Relaxed structures from a DFT study of a Si dangling bond (backed by three C) near the interface of Al2O3 on 4H-SiC(0001)

They can include metastable forms and reference structures, such as a clean host or a free molecule. Learned potentials proposed many of the starting structures, and made any amorphous part.

A reaction's end (Al50C75H5O81Si75, charge -1), relaxed in r2SCAN:
286
Lattice="11.0974 0 0 -0.4268 11.0892 0 0.2194 0.2714 24.2736" pbc="T T T"
C 8.172 0.799 0.111
C 10.32 3.082 0.222
C 7.308 3.75 0.205
C 4.276 4.442 0.164
C 6.475 6.658 0.217
C 0.432 8.207 0.201
C 5.576 9.631 0.168
C 0.052 0.094 0.281
C 5.168 1.525 0.3
C 3.425 7.517 0.275
C 8.671 8.915 0.255
C 2.581 10.479 0.274
C 2.205 2.34 0.368
C 1.287 5.238 0.367
C 9.455 5.984 0.415
Si 6.477 0.272 0.793
Si 8.601 2.526 0.787
Si 5.603 3.278 0.839
Si 4.734 6.194 0.766
Si 6.885 8.404 0.783
Si 8.997 10.688 0.847
Si 0.454 1.845 0.882
Si 7.726 5.456 0.897
Si 1.699 7.019 0.863
Si 3.918 9.214 0.898
Si 0.868 9.903 0.876
Si 3.487 1.079 0.972
Si 2.634 4.061 0.994
Si 10.701 4.749 1.048
Si 9.909 7.704 0.987
C 6.469 0.318 2.705
C 8.602 2.541 2.712
C 5.605 3.29 2.741
C 4.738 6.244 2.7
C 6.909 8.454 2.696
C 9.027 10.686 2.738
C 3.477 1.078 2.813
C 0.497 1.824 2.767
C 2.623 4.046 2.835
C 7.736 5.491 2.78
C 1.753 6.985 2.764
C 9.886 7.723 2.833
C 3.895 9.224 2.765
C 0.919 9.942 2.762
C 10.721 4.764 2.873
Si 1.761 0.578 3.412
Si 9.874 1.325 3.384
Si 6.898 2.05 3.357
Si 3.917 2.81 3.429
Si 9.002 4.257 3.428
Si 6.023 5.019 3.385
Si 3.05 5.782 3.414
Si 8.166 7.226 3.404
Si 5.191 7.97 3.355
Si 2.194 8.71 3.408
Si 10.306 9.461 3.411
Si 7.315 10.182 3.359
Si 4.349 10.932 3.406
Si 0.916 3.537 3.453
Si 0.067 6.501 3.462
C 7.312 10.194 5.239
C 1.774 0.589 5.291
C 9.882 1.337 5.271
C 6.897 2.067 5.261
C 3.914 2.812 5.308
C 0.926 3.551 5.315
C 9.022 4.282 5.309
C 6.034 5.034 5.281
C 3.057 5.781 5.303
C 0.074 6.511 5.335
C 8.176 7.247 5.293
C 5.193 7.984 5.263
C 2.207 8.719 5.29
C 10.314 9.471 5.287
C 4.341 10.941 5.288
Si 6.48 0.34 5.9
Si 3.482 1.079 5.921
Si 0.494 1.816 5.929
Si 8.601 2.556 5.919
Si 5.628 3.307 5.911
Si 2.632 4.052 5.933
Si 10.739 4.781 5.943
Si 7.747 5.525 5.921
Si 4.764 6.272 5.923
Si 9.886 7.755 5.936
Si 6.898 8.485 5.911
Si 3.913 9.216 5.923
Si 0.922 9.956 5.934
Si 9.02 10.697 5.891
Si 1.781 7.009 5.956
C 8.995 10.698 7.727
C 6.48 0.357 7.782
C 3.49 1.089 7.798
C 0.51 1.844 7.779
C 8.608 2.569 7.803
C 5.639 3.323 7.794
C 2.643 4.061 7.813
C 10.743 4.795 7.822
C 7.764 5.541 7.799
C 4.772 6.284 7.812
C 1.786 7.011 7.848
C 9.895 7.769 7.816
C 6.904 8.493 7.798
C 3.92 9.232 7.822
C 0.941 9.948 7.789
Si 8.195 0.829 8.422
Si 5.206 1.591 8.406
Si 2.209 2.323 8.419
Si 10.331 3.048 8.427
Si 7.347 3.826 8.44
Si 4.357 4.555 8.429
Si 9.47 6.049 8.448
Si 6.488 6.772 8.442
Si 8.614 9.014 8.443
Si 5.638 9.73 8.447
Si 10.703 11.177 8.448
Si 1.353 5.282 8.463
Si 3.494 7.517 8.476
Si 0.504 8.262 8.478
Si 2.614 10.459 8.456
C 8.219 0.848 10.319
C 5.23 1.613 10.28
C 2.269 2.354 10.303
C 10.322 3.06 10.3
C 4.376 4.567 10.325
C 9.483 6.071 10.327
C 6.505 6.785 10.319
C 8.643 9.037 10.333
C 5.658 9.752 10.347
C 7.362 3.855 10.354
C 1.356 5.274 10.378
C 3.499 7.535 10.396
C 0.51 8.263 10.394
C 2.638 10.487 10.364
Si 3.527 1.126 10.92
Si 8.615 2.567 10.874
Si 5.662 3.332 10.906
Si 2.676 4.069 10.916
Si 6.501 0.391 10.95
Si 0.585 1.983 11.033
Si 10.702 4.79 10.962
Si 7.8 5.602 11.015
Si 4.812 6.299 10.951
Si 1.788 6.989 10.996
Si 9.88 7.793 10.978
Si 6.924 8.505 10.993
Si 3.96 9.282 10.982
Si 9.081 10.741 11.042
Si 0.993 9.945 11.126
C 0.183 0.223 11.396
H 0.794 2.521 12.39
H 4.799 6.238 12.442
H 0.262 0.281 12.49
O 8.459 2.499 12.541
O 10.515 4.689 12.546
O 6.323 0.579 12.611
O 3.665 1.222 12.605
O 5.642 3.24 12.587
O 2.843 4.05 12.604
O 9.711 7.893 12.648
O 6.884 8.31 12.589
O 4.022 9.486 12.598
O 7.922 5.738 12.651
O 1.853 6.818 12.666
O 1.109 9.524 12.729
O 8.736 10.641 12.673
Al 4.072 2.925 13.502
Al 4.398 10.999 13.461
Al 8.002 7.366 13.56
Al 6.926 2.27 13.655
Al 9.356 3.965 13.658
Al 9.511 0.907 13.817
Al 1.881 8.319 13.831
Al 10.015 9.29 13.813
Al 2.545 5.349 13.929
O 10.327 2.473 14.114
O 10.426 10.949 14.437
O 5.074 1.828 14.582
O 7.717 3.69 14.577
O 7.946 1.013 14.681
O 3.938 4.335 14.738
O 8.551 8.83 14.68
O 2.645 9.922 14.684
O 2.82 6.973 14.793
O 1.972 1.509 14.912
O 0.328 8.56 14.854
Al 1.073 10.889 14.856
Al 0.696 2.684 15.047
O 1.264 4.44 14.953
O 9.761 5.079 15.081
O 5.131 10.459 15.149
O 7.582 6.716 15.258
Al 7.937 5.039 15.719
Al 6.662 11.146 15.827
Al 0.141 5.387 15.977
Al 3.799 9.537 16.047
Al 4.689 1.299 16.222
Al 8.065 8.284 16.273
Al 4.422 4.33 16.427
Al 2.833 7.087 16.544
O 10.91 2.304 16.626
O 0.544 10.55 16.621
O 0.965 6.773 16.703
Al 0.327 8.5 16.687
O 6.202 4.312 16.76
O 4.531 7.94 16.805
O 6.335 1.334 16.912
O 2.295 8.777 16.937
O 7.322 9.959 16.939
O 3.445 11.037 17.028
O 3.998 2.705 17.107
O 9.638 8.351 17.192
O 8.848 5 17.338
O 3.252 5.464 17.297
Al 0.203 0.846 17.523
O 0.322 4.603 17.634
Al 6.812 2.89 17.695
Al 9.997 3.498 17.74
O 7.245 7.379 17.742
Al 1.9 10.38 17.845
O 8.491 2.546 18.066
Al 5.587 7.729 18.218
O 1.805 1.04 18.336
Al 1.835 5.131 18.404
Al 8.63 6.428 18.364
O 9.626 11.168 18.541
Al 3.227 2.067 18.561
O 0.529 8.994 18.635
Al 7.073 10.26 18.713
O 5.492 9.432 18.897
Al 9.855 9.028 19.01
O 2.34 3.511 19.195
O 10.574 2.592 19.253
Al 9.12 1.412 19.396
O 6.136 3.421 19.358
O 9.798 7.19 19.442
O 2.637 9.984 19.376
O 4.558 1.16 19.471
O 5.322 6.419 19.522
O 7.329 0.766 19.565
O 8.141 9.248 19.634
O 1.669 6.398 19.677
Al 4.261 10.443 19.662
O 8.103 5.477 19.78
Al 1.75 8.383 19.838
Al 6.445 5.079 19.945
Al 0.966 2.817 20.108
Al 5.887 2.013 20.456
O 3.352 8.102 20.602
Al 9.411 6.253 20.938
O 10.181 9.675 20.93
O 1.499 1.346 21.016
Al 4.407 6.875 21.068
O 9.595 1.118 21.193
O 0.663 4.161 21.189
Al 1.497 5.788 21.424
Al 8.5 9.162 21.427
O 4.499 10.305 21.422
O 1.344 9.073 21.524
Al 10.714 11.322 21.48
O 4.411 2.539 21.597
O 3.409 5.451 21.597
O 11.012 6.824 21.736
O 8.277 7.372 21.736
O 7.19 2.321 21.785
O 6.422 5.122 21.785
O 5.721 7.862 21.839
O 9.24 4.669 22.017
Al 3.005 9.328 22.033
O 7.255 10.34 21.974
Al 2.956 1.44 22.115
Al 8.245 0.927 22.381
Al 7.645 3.938 22.517
Al -0.011 8.493 22.539
Al 5.733 9.581 22.484
Al 3.94 4.055 22.614
Al 6.866 6.765 22.571
Al 10.838 4.197 22.74
O 2.747 10.962 23.017
O 0.394 0.385 23.127
O 3.529 8.05 23.117
O 9.371 9.153 23.111
O 2.594 2.824 23.162
O 1.227 5.255 23.213
H 5.36 1.792 23.481
H 9.724 6.303 23.602

A reaction's end (Al50C75H5O81Si75, charge -1), relaxed in r2SCAN:
286
Lattice="11.0974 0 0 -0.4268 11.0892 0 0.2194 0.2714 24.2736" pbc="T T T"
C 8.172 0.788 0.107
C 10.322 3.072 0.216
C 7.309 3.738 0.202
C 4.277 4.428 0.171
C 6.478 6.646 0.217
C 0.43 8.195 0.21
C 5.58 9.62 0.17
C 0.051 0.083 0.283
C 5.169 1.508 0.307
C 3.427 7.507 0.274
C 8.673 8.905 0.254
C 2.581 10.468 0.269
C 2.208 2.327 0.371
C 1.29 5.228 0.384
C 9.454 5.97 0.422
Si 6.48 0.257 0.79
Si 8.601 2.512 0.778
Si 5.604 3.261 0.833
Si 4.734 6.18 0.758
Si 6.885 8.392 0.779
Si 8.993 10.677 0.843
Si 0.453 1.832 0.877
Si 7.724 5.44 0.893
Si 1.699 7.009 0.864
Si 3.917 9.202 0.891
Si 0.866 9.889 0.872
Si 3.485 1.063 0.972
Si 2.634 4.045 0.998
Si 10.699 4.732 1.047
Si 9.907 7.69 0.984
C 6.464 0.293 2.714
C 8.595 2.517 2.716
C 5.598 3.264 2.742
C 4.73 6.221 2.699
C 6.901 8.435 2.703
C 9.018 10.665 2.745
C 3.468 1.054 2.818
C 0.487 1.8 2.773
C 2.614 4.02 2.844
C 7.727 5.466 2.78
C 1.746 6.964 2.771
C 9.875 7.702 2.837
C 3.884 9.203 2.767
C 0.908 9.922 2.767
C 10.712 4.737 2.878
Si 5.18 7.946 3.348
Si 1.751 0.555 3.411
Si 9.864 1.3 3.387
Si 6.888 2.024 3.356
Si 3.909 2.785 3.429
Si 8.99 4.231 3.425
Si 6.013 4.992 3.38
Si 3.042 5.756 3.409
Si 8.153 7.2 3.399
Si 2.181 8.69 3.403
Si 10.293 9.438 3.409
Si 7.311 10.16 3.367
Si 4.339 10.908 3.404
Si 0.905 3.508 3.455
Si 0.055 6.475 3.455
C 1.756 0.557 5.3
C 9.867 1.303 5.289
C 6.88 2.03 5.266
C 3.898 2.779 5.311
C 0.907 3.511 5.33
C 9.001 4.245 5.311
C 6.015 4.997 5.278
C 3.039 5.744 5.301
C 0.052 6.473 5.33
C 8.152 7.211 5.292
C 5.173 7.951 5.257
C 2.184 8.69 5.295
C 10.293 9.44 5.296
C 7.306 10.165 5.268
C 4.323 10.909 5.292
Si 6.457 0.307 5.909
Si 3.466 1.051 5.924
Si 0.478 1.786 5.936
Si 8.577 2.524 5.924
Si 5.611 3.271 5.913
Si 2.617 4.014 5.935
Si 10.714 4.743 5.941
Si 7.723 5.487 5.919
Si 4.747 6.234 5.914
Si 1.76 6.968 5.939
Si 9.86 7.712 5.923
Si 6.873 8.446 5.909
Si 3.895 9.181 5.914
Si 0.904 9.92 5.925
Si 9.008 10.667 5.914
C 6.446 0.307 7.793
C 3.463 1.054 7.806
C 0.484 1.787 7.819
C 8.573 2.528 7.813
C 5.614 3.276 7.796
C 2.616 4.016 7.818
C 10.714 4.744 7.82
C 7.732 5.495 7.799
C 4.747 6.238 7.797
C 1.756 6.963 7.818
C 9.86 7.715 7.798
C 6.869 8.451 7.794
C 3.888 9.184 7.806
C 0.905 9.914 7.804
C 9.006 10.671 7.798
Si 8.139 0.801 8.44
Si 5.176 1.55 8.427
Si 10.284 3.01 8.441
Si 4.335 4.51 8.427
Si 9.435 5.995 8.443
Si 6.457 6.725 8.443
Si 3.463 7.46 8.448
Si 0.469 8.189 8.447
Si 8.574 8.943 8.434
Si 2.606 10.419 8.446
Si 10.723 11.144 8.433
Si 2.197 2.291 8.457
Si 7.311 3.785 8.459
Si 1.324 5.239 8.455
Si 5.593 9.675 8.455
C 8.116 0.797 10.335
C 5.174 1.563 10.296
C 10.274 2.996 10.32
C 4.343 4.511 10.304
C 9.447 6.01 10.312
C 6.462 6.728 10.317
C 3.45 7.455 10.344
C 0.47 8.179 10.337
C 8.567 8.951 10.309
C 2.6 10.426 10.339
C 10.727 11.133 10.313
C 2.21 2.309 10.373
C 7.319 3.806 10.376
C 1.315 5.23 10.351
C 5.577 9.672 10.36
Si 0.486 1.776 10.909
Si 8.558 2.516 10.913
Si 5.611 3.28 10.93
Si 2.64 4.062 10.935
Si 10.68 4.739 10.947
Si 4.769 6.237 10.935
Si 8.995 10.669 10.901
Si 6.401 0.31 10.987
Si 3.487 1.059 10.966
Si 7.767 5.562 11.027
Si 1.741 6.942 10.965
Si 9.846 7.73 10.956
Si 6.864 8.441 10.992
Si 3.868 9.175 10.954
Si 0.899 9.894 10.955
H 0.522 1.7 12.378
H 4.769 6.225 12.42
O 10.548 4.673 12.528
O 9.067 10.733 12.534
O 6.185 0.355 12.62
O 3.626 1.056 12.616
O 8.456 2.441 12.576
O 5.587 3.213 12.597
O 2.858 4.245 12.57
O 7.924 5.762 12.644
O 1.811 6.925 12.625
O 9.725 7.893 12.608
O 6.889 8.326 12.592
O 3.742 9.253 12.61
O 0.873 9.692 12.596
Al 4.223 10.838 13.471
Al 3.967 3.037 13.628
Al 8.055 7.406 13.553
Al 9.434 4.02 13.72
Al 2.035 8.508 13.661
Al 10.1 9.402 13.677
Al 9.568 1.029 13.773
Al 6.88 2.369 13.76
Al 2.565 5.487 13.942
H 2.449 2.588 14.131
O 10.442 2.56 14.111
O 10.379 11.029 14.472
O 7.955 1.032 14.607
O 5.131 2.007 14.646
O 7.771 3.753 14.589
O 8.66 8.866 14.621
O 2.694 10.11 14.633
O 4.009 4.561 14.739
O 2.879 7.143 14.722
O 0.474 8.802 14.789
O 1.3 4.584 14.987
Al 0.95 10.762 15.017
Al 0.854 2.772 15.055
O 9.776 5.209 15.051
O 7.585 6.793 15.238
O 5.112 10.52 15.156
O 1.596 1.304 15.679
Al 7.962 5.126 15.73
Al 6.682 11.19 15.787
Al 0.136 5.444 16.016
Al 3.802 9.619 16.101
Al 4.73 1.352 16.234
Al 8.105 8.349 16.226
Al 4.462 4.421 16.425
Al 2.851 7.161 16.485
O 10.832 2.567 16.644
O 0.984 6.87 16.592
Al 0.339 8.537 16.662
O 0.446 10.395 16.745
O 6.248 4.384 16.763
O 4.557 8.007 16.799
O 6.386 1.372 16.903
O 2.333 8.849 16.925
O 7.361 10.007 16.89
O 4.043 2.779 17.103
O 3.454 11.111 17.079
Al 0.326 0.995 17.238
O 9.658 8.311 17.19
O 8.904 5.126 17.318
O 3.269 5.551 17.294
Al 6.828 2.943 17.696
O 0.342 4.767 17.715
O 7.269 7.457 17.726
Al 10.001 3.639 17.815
Al 1.85 10.4 17.923
O 8.493 2.668 18.098
Al 5.615 7.787 18.204
Al 8.692 6.56 18.339
O 10.14 0.234 18.439
O 1.791 1.08 18.359
Al 1.901 5.162 18.44
Al 3.245 2.077 18.521
O 0.585 8.966 18.687
Al 7.117 10.335 18.674
O 5.537 9.493 18.886
Al 9.92 9.093 19.012
O 2.381 3.533 19.185
Al 9.192 1.488 19.343
O 10.54 2.762 19.343
O 6.146 3.471 19.359
O 2.653 10.024 19.426
O 7.36 0.827 19.549
O 4.584 1.198 19.468
O 5.363 6.458 19.509
O 9.825 7.275 19.482
O 8.206 9.348 19.606
O 8.151 5.543 19.745
O 1.724 6.423 19.718
Al 4.289 10.483 19.656
Al 6.499 5.125 19.917
Al 1.795 8.373 19.866
Al 0.995 2.833 20.084
Al 5.925 2.043 20.432
O 3.42 8.136 20.592
Al 9.431 6.28 20.927
O 1.516 1.367 21.028
O 10.227 9.704 20.951
Al 4.445 6.882 21.05
O 9.615 1.136 21.181
O 0.736 4.163 21.213
Al 1.523 5.798 21.447
Al 8.53 9.193 21.404
O 4.527 10.338 21.427
Al 11.158 0.274 21.475
O 1.385 9.025 21.55
O 4.433 2.553 21.608
O 3.443 5.473 21.615
O 8.292 7.404 21.726
O 7.204 2.339 21.789
O 6.464 5.151 21.769
O 11.023 6.814 21.761
O 5.739 7.878 21.85
O 9.259 4.68 22.013
Al 3.042 9.338 22.022
O 7.277 10.353 21.971
Al 2.985 1.446 22.101
Al 8.264 0.943 22.353
Al 7.663 3.953 22.504
Al -0.001 8.498 22.534
Al 5.758 9.597 22.474
Al 3.949 4.055 22.61
Al 6.891 6.784 22.563
Al 10.859 4.194 22.722
O 2.756 10.964 23.019
O 0.395 0.373 23.133
O 3.538 8.057 23.123
O 9.38 9.154 23.117
O 2.61 2.813 23.173
O 1.245 5.25 23.234
H 5.361 1.773 23.486
H 9.73 6.286 23.609

A reaction's end (Al50C75H5O81Si75, charge -1), relaxed in r2SCAN:
286
Lattice="11.0974 0 0 -0.4268 11.0892 0 0.2194 0.2714 24.2736" pbc="T T T"
C 8.2 0.764 0.148
C 10.355 3.081 0.225
C 7.33 3.709 0.244
C 4.299 4.416 0.169
C 6.507 6.635 0.201
C 0.477 8.192 0.172
C 5.618 9.587 0.239
C 0.053 0.095 0.307
C 5.198 1.473 0.302
C 3.487 7.497 0.293
C 8.701 8.889 0.283
C 2.66 10.326 0.259
C 2.242 2.293 0.35
C 1.322 5.224 0.401
C 9.483 5.958 0.438
Si 6.51 0.229 0.805
Si 8.635 2.489 0.793
Si 5.615 3.225 0.831
Si 4.767 6.165 0.758
Si 6.917 8.375 0.807
Si 0.944 9.896 0.832
Si 3.496 0.942 0.874
Si 0.483 1.829 0.877
Si 7.749 5.423 0.891
Si 1.749 7.002 0.855
Si 9.023 10.659 0.891
Si 2.662 4.011 0.992
Si 9.95 7.681 0.974
Si 3.942 9.186 0.964
Si 10.731 4.722 1.063
C 6.485 0.268 2.742
C 8.624 2.493 2.74
C 4.761 6.192 2.715
C 6.929 8.399 2.74
C 3.488 1.017 2.782
C 0.512 1.782 2.788
C 5.617 3.235 2.752
C 2.638 3.993 2.848
C 7.751 5.443 2.793
C 1.778 6.949 2.779
C 9.911 7.679 2.844
C 3.928 9.16 2.838
C 0.916 9.901 2.766
C 9.029 10.633 2.792
C 10.74 4.718 2.899
Si 1.781 0.527 3.396
Si 9.891 1.272 3.397
Si 6.91 1.996 3.361
Si 3.926 2.739 3.41
Si 9.016 4.207 3.431
Si 6.036 4.961 3.383
Si 3.07 5.73 3.407
Si 8.187 7.173 3.407
Si 5.21 7.911 3.379
Si 2.205 8.675 3.41
Si 10.32 9.415 3.418
Si 7.326 10.13 3.389
Si 4.356 10.884 3.41
Si 0.932 3.483 3.46
Si 0.088 6.456 3.459
C 1.78 0.526 5.308
C 9.89 1.272 5.309
C 6.902 2.002 5.285
C 3.919 2.745 5.316
C 0.932 3.482 5.346
C 9.026 4.218 5.33
C 6.041 4.966 5.298
C 3.064 5.714 5.316
C 0.08 6.445 5.347
C 8.183 7.18 5.314
C 5.201 7.913 5.298
C 2.203 8.66 5.318
C 10.317 9.408 5.319
C 7.324 10.131 5.3
C 4.343 10.883 5.312
Si 6.475 0.278 5.917
Si 3.488 1.019 5.925
Si 0.502 1.752 5.934
Si 8.599 2.493 5.927
Si 5.63 3.239 5.917
Si 2.643 3.983 5.934
Si 10.74 4.715 5.946
Si 7.748 5.457 5.928
Si 4.771 6.199 5.93
Si 1.785 6.938 5.949
Si 9.889 7.682 5.934
Si 6.899 8.41 5.927
Si 3.917 9.151 5.922
Si 0.928 9.891 5.933
Si 9.03 10.634 5.921
C 6.466 0.274 7.812
C 3.486 1.02 7.82
C 0.504 1.749 7.831
C 8.592 2.492 7.827
C 5.633 3.245 7.821
C 2.639 3.979 7.834
C 10.738 4.71 7.843
C 7.756 5.463 7.827
C 4.768 6.198 7.831
C 1.779 6.925 7.847
C 9.886 7.683 7.824
C 6.893 8.412 7.825
C 3.908 9.151 7.83
C 0.93 9.88 7.831
C 9.027 10.633 7.817
Si 8.16 0.762 8.445
Si 5.198 1.516 8.434
Si 2.217 2.251 8.45
Si 10.303 2.97 8.437
Si 4.349 4.472 8.45
Si 10.743 11.104 8.441
Si 7.335 3.749 8.463
Si 1.351 5.198 8.468
Si 9.463 5.966 8.453
Si 6.476 6.689 8.462
Si 3.484 7.427 8.465
Si 0.494 8.154 8.466
Si 8.597 8.909 8.45
Si 5.614 9.641 8.463
Si 2.631 10.391 8.461
C 8.136 0.754 10.345
C 5.199 1.533 10.314
C 10.289 2.95 10.327
C 9.476 5.982 10.344
C 8.586 8.915 10.337
C 10.743 11.086 10.332
C 2.224 2.258 10.367
C 7.348 3.773 10.401
C 4.347 4.466 10.353
C 1.338 5.177 10.393
C 6.477 6.689 10.361
C 3.468 7.42 10.372
C 0.495 8.139 10.372
C 5.597 9.636 10.373
C 2.627 10.404 10.375
Si 0.505 1.725 10.888
Si 8.573 2.462 10.929
Si 5.64 3.245 10.941
Si 10.696 4.685 10.926
Si 9.011 10.632 10.926
Si 6.422 0.273 10.995
Si 3.513 1.046 10.978
Si 2.646 3.978 10.965
Si 7.792 5.53 11.006
Si 4.773 6.198 10.963
Si 1.765 6.898 10.99
Si 9.868 7.715 10.997
Si 6.882 8.415 11.007
Si 3.892 9.145 10.973
Si 0.926 9.86 10.972
H 0.551 1.666 12.363
O 10.514 4.543 12.533
H 4.745 6.169 12.458
O 6.203 0.32 12.625
O 8.465 2.353 12.595
O 5.643 3.197 12.617
O 2.788 4.004 12.649
O 6.895 8.305 12.61
O 3.774 9.233 12.626
O 0.899 9.666 12.618
O 9.076 10.712 12.566
O 3.661 1.149 12.657
O 8.017 5.735 12.666
O 1.84 6.847 12.657
O 9.731 7.9 12.657
H 10.701 3.167 13.245
Al 4.28 10.801 13.495
Al 4.034 2.905 13.585
Al 9.13 4.64 13.631
Al 8.081 7.551 13.645
Al 9.554 1.043 13.738
Al 2.029 8.501 13.71
Al 10.192 9.438 13.746
Al 6.941 2.395 13.793
Al 2.593 5.464 13.942
O 10.508 2.639 14.072
O 10.52 11.161 14.399
O 7.748 3.894 14.579
O 2.734 10.163 14.594
O 8 1.091 14.678
O 5.17 1.994 14.671
O 3.943 4.413 14.745
O 2.91 7.123 14.736
O 8.697 8.943 14.687
O 0.48 8.743 14.803
O 2.117 1.73 14.918
Al 1.142 11.1 14.891
O 1.277 4.616 14.955
O 9.797 5.524 14.98
O 5.193 10.465 15.124
Al 0.826 2.874 15.165
O 7.498 6.872 15.255
Al 7.667 5.196 15.842
Al 6.686 11.218 15.836
Al 0.14 5.614 15.945
Al 3.874 9.652 16.095
Al 4.699 1.438 16.28
Al 8.101 8.431 16.328
Al 4.399 4.428 16.455
Al 2.918 7.236 16.505
O 10.968 2.44 16.613
O 0.612 10.698 16.603
O 6.199 4.383 16.737
O 1.056 6.922 16.678
Al 0.408 8.649 16.654
O 4.582 8.074 16.817
O 6.351 1.393 16.905
O 2.348 8.936 16.853
O 7.39 10.072 16.951
O 3.472 11.153 17.006
O 4.033 2.822 17.192
O 3.265 5.594 17.25
O 9.717 8.469 17.168
O 8.788 5.125 17.256
Al 0.252 0.971 17.523
O 0.263 4.778 17.556
Al 6.825 2.918 17.711
Al 9.943 3.649 17.7
O 7.22 7.522 17.805
O 8.507 2.61 17.93
Al 1.951 10.496 17.878
O 1.854 1.147 18.327
Al 1.803 5.314 18.335
Al 8.546 6.478 18.4
Al 5.421 7.846 18.416
O 10.096 0.275 18.491
O 0.627 9.036 18.593
Al 3.225 2.2 18.662
Al 7.185 10.356 18.762
Al 9.98 8.95 19.009
O 5.595 9.616 18.996
O 2.277 3.69 19.103
O 10.448 2.883 19.259
O 6.185 3.408 19.347
Al 9.181 1.522 19.412
O 9.8 7.182 19.416
O 2.628 10.075 19.425
O 4.554 1.183 19.549
O 5.51 6.289 19.503
O 7.396 0.888 19.553
O 1.638 6.502 19.643
O 3.775 7.939 19.608
Al 1.996 8.373 19.728
O 8.354 9.406 19.67
O 8.203 5.389 19.765
Al 4.248 10.434 19.84
Al 0.842 3.188 20.049
Al 6.55 5.008 20.011
Al 5.947 2.023 20.469
Al 4.423 6.908 20.85
O 1.309 1.804 20.935
Al 9.402 6.231 20.944
O 9.672 1.041 21.138
O 10.461 9.626 21.084
O 0.623 4.47 21.162
Al 0.338 0.315 21.54
O 4.381 2.683 21.521
Al 1.478 6.092 21.459
Al 8.592 9.207 21.476
O 3.406 5.615 21.591
O 1.76 8.385 21.553
O 4.356 10.282 21.617
O 8.239 7.394 21.654
O 7.231 2.288 21.816
O 6.488 5.077 21.82
O 10.883 6.824 21.797
O 5.682 7.827 21.754
Al 2.831 1.604 21.864
O 7.229 10.296 21.996
O 1.806 11.032 21.971
O 9.234 4.661 22.062
Al 8.363 0.868 22.379
Al 6.85 6.767 22.523
Al 0.06 8.474 22.453
Al 7.678 3.896 22.566
Al 3.907 4.151 22.585
Al 5.657 9.495 22.552
Al 2.807 9.702 22.599
Al 10.875 4.293 22.742
O 9.377 9.084 23.149
O 11.05 0.528 23.199
O 2.607 2.83 23.152
O 1.272 5.323 23.239
O 3.711 8.221 23.175
H 5.409 1.735 23.48
H 9.75 6.288 23.624
